We ran HISS on Be₂MgTe₃ (space group Cc) and found that its electron effective mass m* is 0.35 m_e.
When CdSr₂PAs (space group Cmc2₁) is calculated with GGA-PBEsol, the electron effective mass m* is 0.13 m_e.
We ran rVV10 on a sheet of In2Te5(II) (space group C2/c) (2 layers) and found that its electron effective mass m* is 0.22 m_e.
We ran rVV10 on a sheet of ordered GaTe₀.₅Se₀.₅ (space group C2/m) (layer count 1) and found that its electron effective mass m* is 0.16 m_e.
We ran rVV10 on MoWS₃Se (space group Pmn2₁) and found that its electron effective mass m* is 0.69 m_e.
We ran rev-vdW-DF2 on Ga₂InAl₅Te₂Se₆ (space group Pm) (remark: doubtful) and found that its electron effective mass m* is 0.37 m_e.
When PbHgSSe (space group P2/m) is calculated with HLE17, the electron effective mass m* is 0.36 m_e.
We ran HSE06+D3 on a sheet of ZnS₂C₂O₆F₆ (space group R3̄) (layer count 1) and found that its electron effective mass m* is 1.12 m_e.